Computed values

Compound, Case, Method, Remark, Log10 of the rate constant of molecular desorption in s⁻¹ (150 °C)
bare W(110) surface, "tris(dimethylamino)silane adsorbed on a full inhibitor layer of butanethiol (bound by BuSH → C4H9S* + ½ H2; 6.1 per nm²), cell footprint 1.48 nm²", transition-state theory on optB88-vdW//r²SCAN+rVV10, not checked against measurements; with estimated vibrations, 12.1